layered hexagonal (held flat) ZnO with Be on 25% of the cation sites, clamped to the wurtzite phase's (0001) plane at +2% biaxial strain, one quasi-random Zn36Be12O48 cell
functional: r2SCAN+rVV10
average Bader charge of Zn: 1.30 e
average Bader charge of Be: 1.76 e
average Bader charge of O: -1.42 e

bare Ag(111) surface, etch step CHF3(g) → CHF2 (on 1 Ag) + F (on 3 Ag) (CHF3 breaking its C-F bond), cell area 1.15 nm²
functional: r2SCAN+rVV10
TS Bader partial charge on the reacting Ag atom: 0.12 e
TS Bader partial charge on the reacting C atom: 1.42 e
TS Bader partial charge on the reacting F atom: -0.70 e

arsenic vacancy with 2 added hydrogen atoms near the interface of Al2O3 on As-terminated GaAs(001), 0.7 Å beneath the top (001) surface of GaAs, As-terminated, in contact with Al2O3, interface 1
functional: r2SCAN
remark: one site in one model; the same calculation in HSE06 missed its lab check
(+1/-1) charge transition level above the VBM of GaAs: 0.22 eV

CH3OH* dissociation to CH3* + OH* on Ru(0001) with 2.5 acac/nm² preadsorbed, 1.59 nm² cell, acac: acetylacetonate
functional: rev-vdW-DF2
remark: not checked against measurements
reaction energy relative to isolated adsorbed species, without coadsorbate interactions: -0.99 eV

amorphous In-Ga oxide (In:Ga = 1:2), Ga atom (with a share of the trapped electrons; neighbours O at 1.85, 1.90 and 1.96 Å; nearest metal In at 2.70 Å; 1.51 Å from the defect) at an O vacancy (charge 0; the missing O was bonded to 1 In and 2 Ga; nearest metals Ga at 1.5 Å, In at 1.9 Å, Ga at 2.4 Å, In at 3.2 Å and Ga at 3.6 Å)
functional: r2SCAN ΔSCF
remark: not checked against measurements; a learned potential made the glass
core-electron binding energy shift ΔCEBE of Ga 2p from the Ga mean in the defect-free film: -0.40 eV

Ga-site-doped GaSb (F-43m) with 2.7×10²⁰ C atoms per cm³ (1.56% of that sublattice), neutral dopant repeated periodically, cell clamped at the dopant-free r2SCAN+rVV10 lattice, SO coupling ignored
functional: r2SCAN
remark: not checked against measurements; the conduction band edge is ill-defined
shift of the lowest split CBM level upon doping: -0.697 eV
lowest-sublevel spectral weight of the split conduction band minimum (CBM): 22 %
shift of the second-lowest split CBM level upon doping: 0.081 eV
Bloch spectral weight of the next-to-lowest level of the split CB edge: 67 %
doping-induced shift of the third-lowest sublevel of the split conduction band edge: 0.356 eV
SW of the third-lowest conduction-band-edge sublevel: 7 %

hafnon (HfSiO4), (Si_Hf–Va_Hf) defect complex, lowest formation energy configuration for each q
functional: r2SCAN
remark: not checked against measurements
double acceptor level (−1/−2) above Ev: 0.77 eV
d(ET − EV)/dp, -1/-2 level: 15 meV/GPa
rate of change with pressure of EC − ET for the (-1/-2) level: 9 meV/GPa

RuAl(110) with 1.0 F per nm² on the terrace, etch step *RuF + *F → RuF2(g) (the Ru is an adatom, and takes F from the terrace), cell area 1.00 nm²
functional: transition-state theory on RPBE//r2SCAN+rVV10
remark: not checked against measurements; its electronic state is in doubt; r2SCAN+rVV10's magnetism here may be an artefact; the products lie above the transition state
log10 k for crossing the barrier at 25 °C (k in s⁻¹): -0.3
log10 k for crossing the barrier at 250 °C (k in s⁻¹): 5.1
log10 k for crossing the barrier at 600 °C (k in s⁻¹): 8.0